Simulation summary

When a neutral Pd interstitial in SrPd3Au2 in P6/mmm (36-atom cell) is calculated with HISS, the average DOS within approximately ±0.4 eV of the Fermi level is 0.263 states/eV per atom.
We ran LDA on a slab cut parallel to the (100) plane of MgZrSb (≈11-Å-thick layer with the outermost Mg substituted by Cd, indices in the ordered crystal's lattice basis) and found that its average DOS within approximately ±0.2 eV of the Fermi level is 0.443 states/eV per atom.
We ran MACE-MPA-0 (machine-learned potential) on RbLiZnTeS in C2221 and found that its formation energy per atom is -0.99 eV per atom.
When Cd_W (14-fold site) in W in No. 223 (1 in every 32 substituted) is calculated with optB86b-vdW (remark: doubtful: it includes the strain energy of another functional's geometry), the ΔE_sub is 2.70 eV.
When Zn_Mg in SrMg2AuGa in No. 107 (1 in every 10 substituted) is calculated with HSE06, the ΔE_sub is 0.09 eV.
When the PbTe2(001) surface in No. 58 (t_film = 11.8 Å) is calculated with HISS+SOC, the computed E_g (direct) is 0.250 eV.
We ran PBEsol on the (100) surface of Y2Ag2Sn in P4/mbm (7.6 Å film) and found that its computed band gap is 0.00 eV.
When the (111) surface of L12 YPd3 in Pm-3m (4.7 Å film) is calculated with LDA, the work function φ is 4.37 eV.
When Mo substituting for Zr in SrZrO3 in Pnma (12.5% Mo) is calculated with PBEsol (remark: doubtful: differences from other cells or methods may come from unequal k-meshes, smearings or other settings), the max. atomic spin moment m_s is 1.062 Bohr magnetons.
When the Tl5F3Br2(010) surface in No. 12 (t_film = 8.6 Å) is calculated with LDA, the ionization potential (IP) is 5.66 eV.
When Rb2ZrCl6 in No. 87 is calculated with r2SCAN, the bulk elastic modulus is 13 GPa.
When a neutral Si vacancy (site 6 of 13) in Sn3Si13 in Cm (48-atom cell) is calculated with HSE06, the computed ε(lowest unoccupied) − ε(highest occupied) is 0.000 eV.
We ran r2SCAN on Ni_Pd (site 2 of 2) in MnFe2Co4Pd2 in No. 156 (25% Ni-doped) and found that its cell length a is 2.649 angstrom, its lattice constant c is 18.25 angstrom, its mean distance between the dopant and its 12 nearest neighbours is 2.564 angstrom and its ΔV_atom/V_atom is -2.082 %.
When Ba2Ca2Ag4Te3SF4 in No. 107 is calculated with SevenNet-l3i5 (machine-learned potential), the formation energy per atom is -1.93 eV per atom.
We ran r2SCAN+D3(BJ) on the Y4N2STe2(010) surface in No. 12 (t_film = 7.9 Å) and found that its ionization potential (IP) is 4.46 eV.
We ran PBEsol on the (0001) surface of VSn2 in P6422 (12.1 Å film) (remark: doubtful) and found that its work function φ is 4.21 eV.
When the Ni7Cu3(100) surface in No. 12 (t_film = 12.3 Å) is calculated with PBEsol, the work function φ is 4.79 eV.
When neutral V_O in Zr2O in No. 164 (27-atom host supercell, O-rich regime) is calculated with SevenNet-l3i5 (machine-learned potential) (remark: doubtful: it relaxed to a cell whose proportions differ from the given one's by over 8%), the defect formation energy is 4.51 eV.
When the (100) surface of NbFeGe in Pnma (12.5 Å film) is calculated with vdW-DF, the average DOS within approximately ±0.2 eV of the Fermi level is 0.866 states/eV per atom.
We ran HSE06 on a neutral Cd interstitial in Cd2Zn4SeTe5 in P3m1 (36-atom cell, from the pure elements) (remark: doubtful: it includes the strain energy of another functional's geometry) and found that its defect formation energy is 2.78 eV.
We ran HSE06 on HfSnO4 in Pmmm and found that its computed widest gap in the density of states around E_F is 3.840 eV and its computed ε(lowest unoccupied) − ε(highest occupied) is 3.840 eV.
We ran r2SCAN on a neutral Li interstitial in KBaVF6 in P3m1 (27-atom cell) and found that its computed ε(lowest unoccupied) − ε(highest occupied) is 0.000 eV.
We ran HSE03 on a neutral C interstitial in TaV2W3 in P4/mmm (24-atom cell) and found that its average DOS within approximately ±0.4 eV of the Fermi level is 0.589 states/eV per atom.
When neutral Ag_Ga in ScAgGa in No. 187 (calculated in a cell of 36 atoms) is calculated with r2SCAN-L, the average DOS within approximately ±0.4 eV of the Fermi level is 0.625 states/eV per atom.
When the fluorite CeO2(111) surface (t_film = 6.2 Å) is calculated with PBEsol, the computed band gap is 1.91 eV. As measured, bulk CeO2 (Fm-3m) has a band gap of 3.19 eV.
We ran PBEsol on neutral Pd_Bi (site 2 of 2) in CrPd12Bi3 in No. 123 (supercell size: 32 atoms, reference: pure elements) and found that its defect formation energy is 0.82 eV.
When the (111) surface of Ti3Ga in Pm-3m (11.5 Å film) is calculated with PET-MAD-S 1.6 (machine-learned potential), the E_surf is 2.04 J/m².
When Pd4Pt4Zn3 in No. 8 is calculated with MS-B86bl, the average DOS within approximately ±0.4 eV of the Fermi level is 0.801 states/eV per atom.
When W_Nb (site 4 of 4) in ZrTaNb4N6 in No. 156 (1 in every 16 substituted) is calculated with r2SCAN+SOC (remark: doubtful: it includes the strain energy of another functional's geometry), the ΔE_sub is 2.38 eV.
When the VMo2(001) surface in No. 139 (t_film = 13.8 Å) is calculated with PET-OMat-S (machine-learned potential), the E_surf is 3.36 J/m².
We ran HSE12s+SOC on the Ca2MgAsSb(100) surface in No. 36 (t_film = 4.4 Å) and found that its ionization potential (IP) is 3.67 eV.
We ran rVV10 on Si substituting for C in ZnC in P-3m1 (1 in 18) and found that its average DOS within approximately ±0.4 eV of the Fermi level is 0.160 states/eV per atom.